Relaxed structures from a DFT study of these cases:
- an O vacancy with 2 N in place of 2 O beside it near the interface of amorphous La2O3 on amorphous SiO2
- an O vacancy near the interface of amorphous La2O3 on amorphous SiO2

They can include metastable forms and reference structures, such as a clean host or a free molecule. Learned potentials proposed many of the starting structures, and made any amorphous part.

A periodic cell (La36N2O121Si35), relaxed in HSE06:
194
Lattice="11 0 0 0 11 0 0 0 26.0342" pbc="T T T"
Si 1.375 3.865 0.082
La 4.933 10.471 0.057
O 5.658 8.129 0.261
O 0.993 8.196 0.289
La 1.33 0.844 0.484
O 7.417 10.764 0.559
O 9.977 0.385 0.846
La 8.744 3.011 0.78
O 0.132 3.207 0.88
O 2.739 3.327 0.854
La 10.35 6.495 0.898
O 3.055 10.487 1.104
La 2.842 7.106 1.421
O 6.101 3.361 1.538
O 8.859 4.946 2.221
O 5.419 10.678 2.422
O 9.419 8.224 2.509
O 0.942 6.267 2.596
La 7.203 9.039 2.57
O 8.587 2.026 2.846
La 6.51 5.412 2.763
O 4.138 5.746 2.935
O 1.251 0.799 2.951
La 10.047 0.008 3.306
La 2.751 3.902 3.333
La 6.32 1.68 3.381
O 3.024 8.38 3.363
La 3.221 10.661 3.446
O 3.92 2.127 4.079
O 6.381 7.503 4.102
La 9.565 3.839 4.247
La 10.956 7.473 4.27
O 6.902 4.107 4.467
O 7.934 10.19 4.455
O 0.954 3.706 4.786
O 0.179 9.691 4.931
La 3.993 7.128 4.987
O 10.139 1.603 5.058
La 1.331 1.54 5.648
O 3.533 4.895 5.591
O 6.44 1.565 5.654
O 9.913 5.736 5.657
O 1.705 7.307 5.979
La 5.365 3.525 6.213
La 7.332 8.51 6.183
O 2.901 10.732 6.191
La 8.443 0.92 6.451
La 1.375 5.104 6.734
O 5.196 8.215 6.959
La 1.227 9.366 7.032
O 1.57 2.745 7.607
O 8.791 2.96 7.652
O 7.221 10.319 7.687
La 8.744 5.532 7.842
O 10.569 0.138 7.878
O 6.382 4.735 7.928
O 8.792 7.898 7.871
La 4.769 10.525 7.875
O 5.037 1.964 8.274
O 10.878 5.102 8.6
O 2.825 9.007 8.643
O 2.839 5.416 8.836
La 10.653 2.536 9.061
La 4.446 7.136 9.136
La 7.03 2.886 9.312
La 3.216 2.996 9.284
La 9.179 9.816 9.258
O 8.879 1.335 10.113
O 8.389 4.624 10.142
O 4.963 9.53 10.114
La 1.105 5.861 10.443
O 0.017 8.849 10.517
O 2.562 1.098 10.617
O 1.207 3.572 10.623
La 2.401 9.721 10.805
O 5.951 6.862 11.141
O 3.038 7.255 11.132
O 4.198 3.777 11.446
O 8.291 9.844 11.516
O 6.489 2.326 11.678
La 6.168 8.974 11.886
La 8 5.401 12.132
La 8.55 1.178 12.29
La 2.118 2.46 12.447
Si 5.361 3.194 12.47
O 10.607 6.232 12.624
La 10.144 8.725 12.68
O 0.037 1.464 12.842
La 4.197 6.09 12.754
O 1.371 9.394 13.02
O 6.016 4.563 13.062
O 1.889 5.001 13.079
O 8.849 3.412 13.254
O 8.094 7.585 13.38
N 4.487 2.319 13.622
N 3.659 10.622 13.603
Si 0.565 5.603 13.78
Si 4.72 0.773 13.998
O 5.617 7.681 13.998
O 9.704 10.663 14.048
Si 2.209 10.047 14.223
Si 10.802 0.803 14.313
O 6.203 0.306 14.534
Si 7.087 7.699 14.646
Si 9.514 3.487 14.71
O 10.764 4.525 14.695
O 0.99 6.798 14.85
O 1.248 0.248 14.887
O 10.11 2.036 15.189
O 2.525 8.866 15.318
O 3.531 6.291 15.37
O 7.362 9.113 15.43
O 8.341 4.032 15.728
O 7.461 6.539 15.719
Si 2.252 7.334 15.692
Si 6.766 10.522 15.883
O 5.695 4.718 16.165
Si 7.29 5.084 16.376
Si 4.278 5.383 16.55
O 7.867 0.421 16.652
O 5.488 10.345 16.862
O 3.172 4.275 16.952
O 2.126 7.302 17.311
O 1.002 2.908 17.732
O 4.532 6.408 17.778
Si 8.337 1.155 18.013
O 7.63 5.138 17.974
O 9.941 1.349 18.095
O 7.606 2.583 18.199
Si 2.425 3.526 18.168
Si 3.385 7.418 18.337
O 3.962 8.906 18.425
Si 5.217 9.898 18.394
O 3.422 2.337 18.605
Si 10.796 2.558 18.757
O 9.797 3.826 18.931
Si 8.178 3.932 18.904
O 6.56 9.173 18.987
O 4.852 0.212 19.259
O 7.911 0.332 19.32
O 2.041 4.532 19.385
Si 3.788 1.297 19.78
O 2.949 6.94 19.791
Si 7.639 9.9 19.966
O 0.414 2.171 20.21
O 9.082 9.193 20.195
O 2.462 0.527 20.284
O 7.664 4.059 20.428
Si 2.583 5.548 20.513
O 4.429 2.18 20.978
Si 1.132 1.005 21.088
O 3.909 4.84 21.093
O 0.065 10.806 21.149
O 0.373 8.217 21.165
Si 10.288 9.406 21.285
O 6.863 10.104 21.357
O 1.552 5.963 21.7
Si 4.43 3.531 21.86
Si 7.487 3.826 22.011
Si 1.389 7.511 22.213
O 2.906 8.129 22.201
O 5.91 3.835 22.38
O 1.656 1.534 22.525
O 8.076 2.396 22.522
O 9.572 9.396 22.719
O 8.148 5.031 22.835
Si 6.354 10.09 22.857
O 4.799 9.71 23.052
O 3.522 3.321 23.181
Si 3.905 8.405 23.422
O 6.448 0.548 23.538
O 0.875 7.799 23.713
O 7.207 9.025 23.716
Si 2.484 2.178 23.772
O 4.919 7.218 23.802
Si 7.593 1.66 23.898
Si 8.788 8.708 23.923
O 9.03 7.135 24.018
Si 8.315 5.702 24.296
O 8.831 0.878 24.607
O 1.398 2.981 24.684
O 0.983 10.362 24.742
O 3.404 1.328 24.787
O 3.074 8.732 24.783
O 6.98 2.686 24.949
Si 1.374 8.85 24.914
O 6.878 6.012 25.015
O 9.201 4.919 25.342
Si 5.512 6.862 25.297
O 9.232 9.321 25.34
La 4.864 3.528 25.722
Si 8.856 10.817 25.889
O 1.36 5.441 25.984
O 4.532 5.799 26.002

A periodic cell (La36N2O121Si35), relaxed in HSE06:
194
Lattice="11 0 0 0 11 0 0 0 26.0342" pbc="T T T"
O 4.562 5.763 0.001
Si 1.332 3.848 0.082
La 4.851 10.44 0.087
O 1.001 8.139 0.292
O 5.675 8.109 0.257
La 1.262 0.837 0.482
O 7.362 10.773 0.576
La 8.668 2.988 0.763
O 9.931 0.346 0.874
O 0.074 3.194 0.858
O 2.684 3.319 0.879
La 10.298 6.467 0.892
O 2.976 10.505 1.136
La 2.781 6.945 1.437
O 6.089 3.254 1.565
O 8.757 4.946 2.187
La 7.171 8.932 2.44
O 5.348 10.533 2.433
O 9.442 8.229 2.544
O 0.847 6.148 2.595
O 8.594 2.024 2.829
La 6.456 5.266 2.834
O 1.207 0.863 2.967
O 4.071 5.622 2.967
La 9.978 0.017 3.344
La 2.728 3.688 3.386
O 2.833 8.27 3.398
La 6.347 1.455 3.455
La 3.093 10.624 3.477
O 4.026 1.998 3.975
O 6.34 7.436 4.038
La 9.593 3.829 4.181
La 0.061 7.519 4.233
O 7.809 10.233 4.285
O 6.99 4.038 4.607
O 0.937 3.548 4.864
O 0.265 9.758 4.934
La 3.956 7.039 4.963
O 9.934 1.605 5.149
O 3.532 4.766 5.635
O 9.986 5.692 5.64
O 6.272 1.393 5.773
La 1.074 1.429 5.88
O 1.722 7.263 6.01
La 7.289 8.58 6.03
La 5.399 3.492 6.278
O 2.844 10.791 6.279
La 8.341 1.036 6.675
La 1.31 5.056 6.725
O 5.179 8.235 6.849
La 1.262 9.287 7.098
La 8.693 5.569 7.745
O 8.717 7.865 7.717
O 7.21 10.261 7.686
O 1.249 2.752 7.764
O 8.459 3.071 7.787
La 4.81 10.565 7.789
O 10.437 10.931 7.826
O 6.202 4.947 8.094
O 5.023 2.062 8.335
O 10.818 5.225 8.595
O 2.91 9.034 8.644
O 2.835 5.474 8.804
La 4.584 7.05 9.051
La 9.155 9.614 9.188
La 3.045 2.991 9.258
La 10.402 2.931 9.395
La 6.808 3.155 9.522
O 5.091 9.534 10.082
O 8.542 4.669 10.168
O 8.59 1.658 10.321
La 1.153 6.122 10.385
O 10.948 8.464 10.404
O 2.533 1.16 10.624
O 1.169 3.737 10.686
La 2.746 9.841 10.803
O 6.118 6.815 11.138
O 3.248 7.218 11.131
O 4.287 3.571 11.331
O 8.4 9.854 11.512
La 6.248 8.972 11.887
La 8.175 5.463 12.172
O 5.954 1.476 12.251
La 8.506 1.092 12.434
La 2.068 2.532 12.499
Si 5.216 2.994 12.553
O 10.72 6.242 12.616
La 10.289 8.717 12.636
O 0.016 1.405 12.707
O 6.255 4.213 12.724
La 4.359 6.011 12.674
O 1.542 9.429 12.856
O 2.039 5.052 13.086
O 8.969 3.41 13.227
N 3.917 10.593 13.259
O 8.239 7.643 13.395
Si 4.942 0.87 13.611
N 4.256 2.402 13.806
Si 0.703 5.641 13.767
O 5.762 7.535 13.948
Si 2.47 10.099 13.999
O 9.887 10.596 14.094
Si 10.954 0.78 14.216
O 6.268 0.364 14.522
O 1.503 0.34 14.629
Si 7.205 7.702 14.643
Si 9.653 3.489 14.677
O 10.901 4.538 14.66
O 1.105 6.877 14.795
O 10.289 2.033 15.103
O 2.743 8.918 15.122
O 3.639 6.31 15.312
O 7.337 9.133 15.411
Si 2.406 7.417 15.587
O 8.472 4.032 15.701
O 7.632 6.541 15.697
Si 6.762 10.566 15.858
O 5.804 4.771 16.099
Si 7.41 5.088 16.351
Si 4.37 5.408 16.506
O 7.908 0.419 16.63
O 3.269 4.304 16.936
O 5.515 10.377 16.868
O 2.243 7.429 17.202
O 1.068 2.913 17.682
O 4.605 6.444 17.732
Si 8.395 1.156 17.98
O 10.001 1.361 18.034
O 7.709 5.135 17.953
Si 2.49 3.537 18.124
O 7.666 2.587 18.167
Si 3.453 7.452 18.291
Si 5.271 9.933 18.399
O 4.029 8.93 18.459
O 3.471 2.349 18.593
Si 10.862 2.56 18.709
O 9.863 3.825 18.903
Si 8.244 3.924 18.887
O 6.615 9.207 18.986
O 4.909 0.242 19.274
O 7.994 0.353 19.308
O 2.068 4.534 19.336
O 2.958 6.937 19.717
Si 3.823 1.312 19.775
Si 7.683 9.936 19.97
O 0.465 2.164 20.166
O 9.107 9.207 20.23
O 2.501 0.526 20.271
O 7.726 4.041 20.41
Si 2.592 5.559 20.464
O 4.432 2.197 20.986
Si 1.17 1.011 21.069
O 3.901 4.853 21.085
O 0.393 8.235 21.173
O 0.093 10.823 21.162
Si 10.315 9.425 21.31
O 6.892 10.173 21.349
O 1.548 5.965 21.643
Si 4.436 3.553 21.858
Si 7.505 3.822 21.991
Si 1.401 7.497 22.203
O 2.923 8.097 22.191
O 5.926 3.871 22.335
O 1.684 1.551 22.509
O 8.057 2.382 22.521
O 8.176 5.023 22.815
O 9.616 9.406 22.754
Si 6.358 10.083 22.839
O 4.809 9.679 23.017
O 3.548 3.329 23.196
Si 3.91 8.387 23.417
O 6.433 0.524 23.559
O 0.902 7.762 23.713
O 7.214 8.99 23.658
Si 2.494 2.188 23.77
O 4.9 7.188 23.822
Si 7.562 1.656 23.897
Si 8.789 8.697 23.919
O 9.051 7.126 24.024
Si 8.325 5.69 24.279
O 8.796 0.891 24.64
O 1.393 2.977 24.678
O 3.392 1.327 24.798
O 3.08 8.746 24.776
O 0.949 10.319 24.765
O 6.935 2.695 24.927
Si 1.377 8.814 24.925
O 6.889 6.008 24.992
O 9.198 4.895 25.327
Si 5.52 6.833 25.304
O 9.163 9.31 25.36
La 4.831 3.471 25.772
Si 8.805 10.811 25.907
O 1.326 5.424 25.976

A periodic cell (La36N2O121Si35, charge -1, net moment 1 μB), relaxed in HSE06:
194
Lattice="11 0 0 0 11 0 0 0 26.0342" pbc="T T T"
O 4.575 5.758 0
Si 1.368 3.864 0.081
La 4.901 10.442 0.122
O 5.677 8.102 0.28
O 1.01 8.173 0.334
La 1.315 0.857 0.497
O 7.404 10.766 0.594
La 8.719 3.004 0.788
O 9.97 0.373 0.854
O 0.111 3.223 0.866
O 2.716 3.313 0.868
La 10.34 6.464 0.914
O 3.022 10.515 1.139
O 6.123 3.284 1.544
La 2.835 7.01 1.454
O 8.82 4.935 2.218
O 5.387 10.597 2.45
O 9.424 8.184 2.501
La 7.195 8.969 2.536
O 0.915 6.194 2.612
O 8.61 2.025 2.835
La 6.48 5.329 2.795
O 1.252 0.87 2.941
O 4.101 5.646 2.955
La 10.044 0.012 3.323
La 6.361 1.552 3.429
La 2.702 3.764 3.394
O 3.013 8.334 3.366
La 3.137 10.657 3.508
O 4.036 2.095 4.036
O 6.37 7.448 4.086
La 9.545 3.814 4.265
La 10.971 7.475 4.254
O 7.896 10.204 4.373
O 6.946 4.052 4.509
O 0.92 3.596 4.881
O 0.273 9.7 4.859
La 3.979 7.067 4.982
O 10.039 1.565 5.078
O 3.496 4.813 5.598
O 9.938 5.739 5.637
O 6.408 1.49 5.721
La 1.143 1.482 5.918
O 1.718 7.272 5.954
La 7.273 8.575 6.146
La 5.339 3.479 6.2
O 2.857 10.78 6.199
La 8.447 0.962 6.578
La 1.334 5.097 6.749
O 5.145 8.246 6.904
La 1.247 9.295 7.044
O 8.8 3.044 7.601
O 7.181 10.323 7.71
O 10.563 10.973 7.725
O 1.394 2.806 7.779
La 8.706 5.573 7.777
O 8.732 7.915 7.791
O 6.348 4.78 7.919
La 4.746 10.58 7.855
O 4.947 2.025 8.262
O 10.847 5.26 8.605
O 2.834 9.113 8.655
O 2.808 5.535 8.794
La 4.467 7.162 9.139
La 9.189 9.761 9.233
La 6.982 2.922 9.251
La 10.529 2.886 9.334
La 3.151 3.123 9.336
O 8.799 1.354 10.065
O 8.536 4.548 10.086
O 4.986 9.546 10.093
La 1.064 6.136 10.423
O 10.92 8.595 10.447
O 2.563 1.224 10.638
O 1.205 3.778 10.706
La 2.578 9.854 10.86
O 5.978 6.814 11.101
O 3.066 7.338 11.118
O 4.161 3.934 11.462
O 8.312 9.837 11.486
O 6.597 2.737 11.577
La 6.19 8.98 11.887
La 7.888 5.329 12.071
La 8.425 1.178 12.255
La 2.146 2.545 12.513
Si 5.334 3.299 12.452
O 10.694 6.265 12.632
O 10.988 1.538 12.703
La 10.128 8.704 12.661
La 4.155 6.16 12.789
O 1.35 9.399 12.936
O 8.827 3.428 13.243
O 5.918 4.641 13.189
O 1.947 5.014 13.252
N 3.702 10.51 13.333
N 4.533 2.201 13.421
O 8.107 7.516 13.364
Si 4.952 0.603 13.498
Si 0.584 5.641 13.838
O 5.64 7.687 14
O 9.733 10.702 13.967
Si 2.264 10.078 14.079
Si 10.823 0.857 14.172
O 6.17 0.282 14.617
Si 7.114 7.676 14.639
O 1.327 0.352 14.674
Si 9.502 3.505 14.692
O 10.709 4.593 14.722
O 0.978 6.854 14.908
O 10.162 2.063 15.116
O 2.522 8.946 15.254
O 3.535 6.377 15.421
O 7.408 9.087 15.416
O 8.312 3.992 15.73
O 7.473 6.519 15.725
Si 2.254 7.431 15.701
Si 6.746 10.475 15.89
O 5.669 4.75 16.218
Si 7.282 5.066 16.379
Si 4.261 5.44 16.586
O 7.858 0.363 16.681
O 5.518 10.198 16.914
O 3.141 4.339 16.982
O 2.127 7.444 17.322
O 1.018 2.887 17.733
O 4.5 6.45 17.832
Si 8.346 1.121 18.009
O 7.639 5.111 17.978
O 9.952 1.331 18.065
O 7.614 2.55 18.207
Si 2.426 3.532 18.176
Si 3.354 7.462 18.387
Si 5.242 9.877 18.46
O 3.45 2.361 18.599
O 3.96 8.925 18.587
Si 10.803 2.531 18.744
O 9.807 3.8 18.927
Si 8.187 3.902 18.899
O 6.567 9.155 19.095
O 4.901 0.245 19.259
O 7.963 0.316 19.343
O 2.013 4.492 19.424
Si 3.821 1.317 19.769
O 2.851 6.927 19.802
Si 7.665 9.909 20.022
O 0.407 2.132 20.202
O 2.495 0.541 20.273
O 9.095 9.177 20.259
O 7.683 4.03 20.43
Si 2.549 5.531 20.535
O 4.444 2.201 20.976
Si 1.159 0.992 21.082
O 3.901 4.857 21.099
O 0.363 8.181 21.224
O 0.119 10.771 21.164
Si 10.308 9.394 21.334
O 6.908 10.183 21.412
O 1.535 5.923 21.747
Si 4.435 3.549 21.863
Si 7.492 3.807 22.01
O 2.902 8.086 22.235
Si 1.384 7.471 22.265
O 5.916 3.863 22.372
O 1.673 1.534 22.52
O 8.043 2.36 22.524
O 8.178 5 22.833
O 9.599 9.424 22.772
Si 6.349 10.091 22.89
O 4.799 9.677 23.034
O 3.532 3.322 23.185
Si 3.906 8.384 23.446
O 6.407 0.536 23.606
O 7.208 9.012 23.722
Si 2.491 2.181 23.773
O 4.913 7.194 23.834
O 0.886 7.766 23.767
Si 7.57 1.647 23.916
Si 8.789 8.704 23.942
O 9.04 7.13 23.99
Si 8.334 5.693 24.285
O 8.805 0.858 24.622
O 1.399 2.985 24.678
O 3.4 1.329 24.794
O 3.085 8.732 24.809
O 0.975 10.335 24.772
O 6.979 2.704 24.945
O 6.901 6.013 25.001
Si 1.383 8.829 24.96
O 9.22 4.917 25.335
Si 5.531 6.835 25.317
O 9.201 9.299 25.376
La 4.856 3.476 25.768
Si 8.838 10.806 25.913
O 1.373 5.439 25.975

A periodic cell (La36N2O121Si35, charge -2), relaxed in HSE06:
194
Lattice="11 0 0 0 11 0 0 0 26.0342" pbc="T T T"
Si 1.371 3.869 0.086
La 4.902 10.442 0.145
O 5.684 8.096 0.276
O 1.058 8.18 0.331
La 1.313 0.86 0.502
O 7.403 10.773 0.617
La 8.727 3.016 0.808
O 9.973 0.371 0.858
O 0.117 3.221 0.866
O 2.717 3.312 0.872
La 10.35 6.48 0.923
O 3.019 10.525 1.138
O 6.131 3.276 1.546
La 2.85 6.996 1.475
O 8.83 4.937 2.229
O 5.38 10.582 2.449
O 9.423 8.172 2.484
La 7.189 8.949 2.529
O 0.92 6.206 2.615
O 8.618 2.026 2.836
La 6.485 5.318 2.81
O 1.245 0.867 2.925
O 4.102 5.618 2.952
La 10.04 0.007 3.337
La 6.375 1.526 3.438
La 2.69 3.736 3.42
O 3.063 8.335 3.362
La 3.123 10.663 3.529
O 4.051 2.074 4.015
O 6.375 7.428 4.079
La 9.53 3.796 4.303
La 10.947 7.459 4.267
O 7.878 10.198 4.336
O 6.951 4.043 4.513
O 0.261 9.677 4.844
O 0.903 3.57 4.901
La 3.98 7.053 4.994
O 10.008 1.545 5.092
O 3.486 4.785 5.584
O 9.929 5.737 5.634
O 6.424 1.49 5.715
O 1.717 7.257 5.93
La 1.094 1.463 6.002
La 7.267 8.592 6.139
La 5.335 3.472 6.204
O 2.824 10.78 6.177
La 8.446 0.985 6.636
La 1.326 5.088 6.764
O 5.137 8.248 6.871
La 1.24 9.265 7.052
O 8.809 3.081 7.574
O 7.163 10.319 7.695
O 10.586 10.983 7.691
O 1.355 2.827 7.81
La 8.704 5.587 7.781
O 8.75 7.936 7.756
O 6.337 4.804 7.896
La 4.729 10.571 7.86
O 4.936 2.04 8.235
O 10.844 5.294 8.601
O 2.832 9.136 8.626
O 2.802 5.549 8.758
La 6.967 2.941 9.239
La 4.482 7.147 9.15
La 9.19 9.764 9.235
La 3.137 3.143 9.348
La 10.51 2.935 9.415
O 8.734 1.355 10.018
O 5.003 9.51 10.035
O 8.555 4.551 10.06
La 1.06 6.168 10.422
O 10.902 8.597 10.413
O 2.544 1.235 10.577
O 1.211 3.817 10.709
La 2.581 9.881 10.864
O 5.96 6.759 11.076
O 3.058 7.344 11.09
O 4.14 3.979 11.45
O 8.317 9.816 11.449
O 6.607 2.878 11.537
La 6.169 9.018 11.879
La 7.811 5.326 12.047
La 8.315 1.172 12.24
Si 5.309 3.322 12.443
La 2.208 2.505 12.534
O 10.748 6.306 12.623
O 10.995 1.586 12.652
La 10.111 8.719 12.655
La 4.132 6.168 12.788
O 1.325 9.411 12.909
O 8.793 3.439 13.229
O 5.873 4.658 13.221
N 3.681 10.551 13.186
N 4.534 2.172 13.34
O 1.957 4.999 13.305
Si 5.097 0.56 13.373
O 8.108 7.488 13.373
Si 0.596 5.662 13.847
O 9.722 10.746 13.913
O 5.625 7.664 13.974
Si 2.287 10.121 14.004
Si 10.818 0.899 14.109
O 1.325 0.387 14.612
Si 7.093 7.694 14.623
Si 9.482 3.534 14.667
O 10.667 4.646 14.715
O 5.786 0.342 14.935
O 0.989 6.883 14.918
O 10.164 2.099 15.082
O 2.554 8.987 15.193
O 7.35 9.162 15.302
O 3.531 6.407 15.451
O 8.294 4.033 15.718
Si 2.268 7.491 15.684
O 7.441 6.58 15.77
Si 6.634 10.468 15.94
O 5.656 4.788 16.258
Si 7.272 5.103 16.386
O 7.809 0.368 16.646
Si 4.246 5.473 16.616
O 3.131 4.368 17.032
O 5.624 9.96 17.108
O 2.128 7.552 17.307
O 1.028 2.85 17.734
O 4.464 6.483 17.87
Si 8.325 1.095 17.968
O 9.934 1.313 18.03
O 7.642 5.102 17.989
O 7.606 2.525 18.228
Si 2.434 3.495 18.188
Si 3.303 7.478 18.419
O 3.474 2.323 18.574
Si 5.251 9.793 18.638
Si 10.793 2.498 18.721
O 3.924 8.905 18.779
O 9.811 3.778 18.907
Si 8.189 3.883 18.896
O 4.925 0.226 19.331
O 7.959 0.231 19.267
O 6.513 9.071 19.395
O 2.009 4.385 19.489
Si 3.837 1.315 19.779
O 2.706 6.871 19.769
Si 7.691 9.918 20.11
O 0.369 2.086 20.189
O 2.504 0.554 20.286
O 9.112 9.168 20.326
O 7.706 4.009 20.438
Si 2.513 5.488 20.549
O 4.441 2.236 20.969
Si 1.161 0.991 21.087
O 3.91 4.894 21.104
O 0.159 10.744 21.202
O 0.371 8.149 21.252
Si 10.337 9.378 21.383
O 7.059 10.389 21.514
O 1.524 5.878 21.784
Si 4.436 3.578 21.861
Si 7.495 3.792 22.017
O 2.921 8.041 22.214
Si 1.4 7.437 22.28
O 5.918 3.886 22.37
O 1.667 1.565 22.515
O 8.002 2.329 22.535
O 8.2 4.97 22.846
O 9.644 9.421 22.827
O 4.832 9.658 22.921
Si 6.37 10.132 22.916
O 3.53 3.346 23.18
Si 3.935 8.391 23.405
O 6.356 0.538 23.718
O 7.216 9.022 23.723
Si 2.49 2.204 23.771
O 4.936 7.207 23.823
O 0.923 7.752 23.782
Si 7.55 1.646 23.949
O 9.034 7.126 23.984
Si 8.793 8.702 23.964
Si 8.341 5.684 24.292
O 8.791 0.841 24.628
O 1.399 3.005 24.674
O 3.398 1.346 24.785
O 3.121 8.782 24.761
O 0.977 10.335 24.766
O 6.996 2.735 24.96
O 6.903 6.003 24.997
Si 1.418 8.839 24.956
O 9.234 4.928 25.348
Si 5.536 6.833 25.309
O 9.184 9.284 25.41
La 4.856 3.474 25.788
Si 8.833 10.802 25.932
O 1.377 5.443 25.984
O 4.568 5.76 26.013

A periodic cell (La36N2O121Si35, charge +3, net moment 1 μB), relaxed in HSE06:
194
Lattice="11 0 0 0 11 0 0 0 26.0342" pbc="T T T"
La 4.948 10.462 0.002
Si 1.428 3.815 0.077
O 4.614 5.78 0.104
O 0.938 8.094 0.307
O 5.713 8.128 0.291
La 1.365 0.775 0.457
O 7.433 10.811 0.561
O 9.975 0.461 0.836
La 8.723 2.941 0.763
La 10.481 6.219 0.774
O 2.761 3.239 0.865
O 0.124 3.383 0.935
O 3.07 10.362 1.096
La 2.87 7.146 1.37
O 6.07 3.296 1.581
O 8.837 4.974 2.176
O 5.429 10.67 2.448
La 7.281 9.075 2.481
O 1.011 6.127 2.554
La 6.505 5.357 2.739
O 9.562 8.57 2.796
O 1.298 0.78 2.935
O 8.579 2.035 2.896
O 4.164 5.818 2.968
La 2.771 3.982 3.241
La 10.072 0.023 3.299
La 6.346 1.636 3.427
O 2.737 8.347 3.427
La 3.226 10.61 3.4
O 6.455 7.527 4.001
O 3.831 2.237 4.247
La 9.697 3.927 4.166
La 0.229 7.589 4.168
O 7.901 10.353 4.44
O 6.864 4.013 4.513
O 1.045 3.796 4.764
La 4.077 7.194 4.951
O 10.236 1.71 5.054
O 0.293 9.812 5.098
La 1.461 1.634 5.534
O 10.012 5.79 5.635
O 3.611 5.048 5.693
O 6.216 1.355 5.833
La 7.516 8.497 6.022
O 1.801 7.43 6.147
O 3.039 10.723 6.121
La 5.309 3.542 6.186
La 8.486 1 6.347
La 1.429 5.164 6.727
O 5.406 8.127 6.834
La 1.339 9.494 7.008
La 5.06 10.799 7.41
O 1.599 2.76 7.596
O 8.696 3.034 7.621
O 7.41 10.344 7.604
La 8.838 5.593 7.798
O 10.596 0.202 7.91
O 8.848 7.905 7.859
O 6.166 4.941 8.05
O 5.03 2.015 8.309
O 10.923 5.163 8.595
La 4.801 6.759 8.84
O 3.514 9.213 8.845
O 2.911 5.368 8.907
La 10.619 2.55 8.995
La 9.213 9.841 9.176
La 3.159 2.898 9.328
La 7.03 2.965 9.299
O 4.657 9.453 9.721
O 8.845 1.389 10.095
O 8.413 4.647 10.114
La 1.167 5.872 10.443
O 0.138 8.89 10.52
O 1.122 3.563 10.638
O 2.473 1.075 10.774
O 6.111 6.838 10.943
La 2.302 9.728 10.933
O 3.085 7.335 11.266
O 8.222 9.805 11.423
O 4.053 3.704 11.536
O 6.367 2.263 11.641
La 6.17 8.824 11.709
La 8.055 5.412 12.112
La 8.487 1.173 12.255
Si 5.325 3.212 12.424
La 1.917 2.52 12.493
O 10.551 6.295 12.631
La 10.085 8.759 12.682
La 4.082 6.098 12.817
O 10.931 1.437 12.899
O 5.987 4.571 12.979
O 1.815 5.047 13.07
O 1.313 9.519 13.085
O 8.785 3.393 13.21
O 8.002 7.646 13.3
N 4.545 2.404 13.78
Si 0.493 5.645 13.795
O 5.552 7.785 13.844
N 3.527 10.862 13.824
O 9.57 10.652 14.048
Si 4.736 0.826 14.239
Si 10.647 0.799 14.38
Si 2.075 10.132 14.36
O 10.689 4.517 14.641
Si 6.999 7.742 14.582
O 6.212 0.398 14.683
Si 9.415 3.498 14.69
O 0.932 6.827 14.866
O 1.063 0.255 15.025
O 9.957 2.046 15.212
O 2.48 8.896 15.335
O 3.475 6.324 15.374
O 7.287 9.119 15.403
O 7.314 6.544 15.619
O 8.234 4.075 15.652
Si 2.194 7.358 15.728
Si 6.763 10.502 15.995
O 5.601 4.714 16.131
Si 7.191 5.104 16.345
Si 4.195 5.379 16.566
O 7.881 0.329 16.785
O 3.082 4.269 16.924
O 5.433 10.335 16.89
O 2.078 7.324 17.336
O 0.953 2.886 17.765
O 4.465 6.39 17.791
O 7.567 5.136 17.927
Si 8.308 1.139 18.129
O 9.907 1.334 18.19
O 7.57 2.575 18.199
Si 2.377 3.515 18.176
Si 3.339 7.415 18.376
Si 5.179 9.895 18.439
O 3.934 8.893 18.457
O 3.408 2.351 18.602
Si 10.752 2.572 18.812
O 9.743 3.842 18.928
Si 8.123 3.945 18.888
O 6.552 9.193 18.974
O 4.809 0.212 19.286
O 2.008 4.536 19.379
O 7.852 0.362 19.456
Si 3.74 1.304 19.788
O 2.908 6.932 19.825
Si 7.605 9.88 20.013
O 9.058 9.191 20.226
O 2.397 0.543 20.259
O 0.37 2.213 20.273
O 7.593 4.082 20.409
Si 2.533 5.532 20.531
O 4.368 2.17 21.005
Si 1.087 1.01 21.102
O 3.845 4.822 21.136
O 0.392 8.246 21.179
O 0.008 10.824 21.182
Si 10.271 9.401 21.306
O 6.78 9.967 21.391
O 1.493 5.944 21.708
Si 4.387 3.518 21.888
Si 7.44 3.847 21.994
Si 1.372 7.49 22.223
O 2.911 8.069 22.263
O 5.87 3.832 22.401
O 1.654 1.489 22.545
O 8.039 2.421 22.515
O 8.098 5.068 22.81
O 9.568 9.336 22.75
Si 6.346 10.014 22.909
O 3.51 3.286 23.239
O 4.796 9.647 23.215
O 6.469 0.497 23.537
Si 3.898 8.314 23.496
O 0.839 7.747 23.727
Si 2.486 2.113 23.785
O 7.217 8.967 23.776
Si 7.585 1.647 23.872
O 4.923 7.133 23.877
Si 8.803 8.671 23.975
O 9.057 7.098 24.153
Si 8.317 5.655 24.294
O 8.844 0.898 24.589
O 1.38 2.861 24.739
O 3.408 1.254 24.802
O 0.989 10.285 24.791
O 3.044 8.601 24.859
Si 1.345 8.761 24.937
O 6.958 2.637 24.961
O 6.907 5.947 25.08
O 9.214 4.783 25.269
Si 5.563 6.829 25.36
O 9.241 9.339 25.377
La 4.888 3.517 25.687
O 1.519 5.386 25.895
Si 8.871 10.848 25.871
